Simulation summary

SrIrGe3(100) surface (I4mm), 13.3 Å film by SG4 (remark: doubtful: it includes the strain energy of another functional's geometry) → surface energy σ 1.07 J/m2
Pt4PdCu4(110) surface (I4/mmm), 11.3 Å film by r²SCAN → surface energy σ 2.01 J/m2
Au3Sn2Sb (C2/c), (110) surface, 13.1 Å film by r2SCAN+D3(BJ)-ATM (remark: doubtful: it includes the strain energy of another functional's geometry) → surface energy σ 0.82 J/m2
AgSbS2(100) surface (Pnma), 15.4 Å film by r²SCAN → surface energy σ 0.37 J/m2
Pb2SnS3(100) surface (Immm), 8.3 Å film by r²SCAN → surface energy σ 0.20 J/m2
orthorhombic Cu3Ge(100) surface, 4.2 Å film by WC (remark: doubtful: it includes the strain energy of another functional's geometry) → surface energy σ 1.17 J/m2
V5Au(100) surface (Cmmm), 8.7 Å film by HISS (remark: doubtful: it includes the strain energy of another functional's geometry) → surface energy σ 2.64 J/m2
CdHg2Se2Te(100) surface (Cmc21), 6.6 Å film by vdW-DF2 (remark: doubtful: it includes the strain energy of another functional's geometry) → surface energy σ 0.20 J/m2
RbCrI3(100) surface (C2/m), 13.6 Å film by r2SCAN+rVV10 (remark: doubtful: it includes the strain energy of another functional's geometry) → surface energy σ 0.20 J/m2
ordered Al0.5Ga0.5N(11-20) surface (P3m1), 7.9 Å film by GGA-PBEsol → surface energy σ 2.14 J/m2
Sr2TiO3F2(100) surface (P4/nmm), 5.6 Å film by BEEF-vdW (remark: doubtful: it includes the strain energy of another functional's geometry) → surface energy σ 0.71 J/m2
CoNi2Se4(010) surface (C2/m), 3.6 Å film by GGA-PBEsol → surface energy σ 0.47 J/m2
TlMnAsI6(11-20) surface (P312), 14.6 Å film by GAM (remark: doubtful: it includes the strain energy of another functional's geometry) → surface energy σ 0.00 J/m2
IrF4 (Fdd2), (010) surface, 9.5 Å film by HSE → surface energy σ 0.67 J/m2
CoSn(10-10) surface (P63/mmc), 10.0 Å film by HSE (remark: doubtful: it includes the strain energy of another functional's geometry) → surface energy σ 1.42 J/m2
TaRh (Pmma), (100) surface, 20.4 Å film by SevenNet-0 (machine-learned potential) → surface energy σ 1.72 J/m2
VPd(110) surface (P4/mmm), 9.4 Å film by r²SCAN → surface energy σ 2.40 J/m2
LaSeO3F (P21/m), (001) surface, 20.1 Å film by GGA-PBEsol → surface energy σ 0.55 J/m2
RhAuGa3 (C2/m), (110) surface, 4.4 Å film by optB88-vdW (remark: doubtful: it includes the strain energy of another functional's geometry) → surface energy σ 0.81 J/m2
Cs2CuAuCl6 (I4/mmm), (100) surface, 14.2 Å film by GGA-PBEsol → surface energy σ 0.13 J/m2
TiPt2Cu(100) surface (I4/mmm), 5.8 Å film by MACE-MPA-0 (machine-learned potential) → surface energy σ 2.02 J/m2
TiTaWRu(110) surface (P4mm), 17.7 Å film by DFT-LDA (remark: doubtful: it includes the strain energy of another functional's geometry) → surface energy σ 3.12 J/m2
hexagonal Be3N2(10-10) surface, 9.8 Å film by GGA-PBEsol → surface energy σ 1.88 J/m2
Sc3Se (Cmcm), (001) surface, 8.5 Å film by HSE (remark: doubtful: it includes the strain energy of another functional's geometry) → surface energy σ 1.47 J/m2